First-principles data

With HSE, we obtain for RbHgBiBr₆(112̄0) in P312 (3.7 Å thick layer) an E_surf of 0.1 J m⁻².
Calculations on Hf₂TiIrO₈ in Cmm2 with HSE yield a net magnetic moment μ of 0.1 μB/atom.
Calculations on the (001) surface of Mn6FeCo5 in Immm (5.9 Å film) with HISS (remark: doubtful) yield a workfunction of 3.8 eV.
With r²SCAN, we obtain for neutral H at an interstitial site (Hᵢ) in ordered Sr₄As₀.₅P₂.₅ in I4̄ (28-atom simulation cell, with respect to the elemental phases) a formation energy of -0.7 eV.
Calculations on Al incorporated on the Si sublattice (AlSi) (next to 2 Nb, 9 Si and 3 W) in Nb₂WSi₆ in C222 (doped with 16.7% aluminum) with PBEsol+DMFT yield a maximum PM-phase persistent d-shell moment of 0.076 μ_B and a largest unscreened (instantaneous) d-shell local moment of 1.716 μ_B.
Calculations on Mg3La2YZn6In3 in F222 with vdW-DF-cx yield a density of electronic states g(E) within roughly 0.4 eV on either side of the Fermi level of 0.534 states/eV per atom.
With LDA, we obtain for Sb incorporated on the Te sublattice (SbTe) (next to 3 Ga) in a sheet of In₂Ga₄Te₃S₃ (substitution level 1/9) (remark: doubtful) a workfunction of 5.6 eV.
Calculations on a neutral Nb vacancy in Ti4NbCN4 in R3m (40-atom cell) with r²SCAN yield a density of electronic states g(E) within roughly 0.4 eV on either side of the Fermi level of 0.335 states/eV per atom.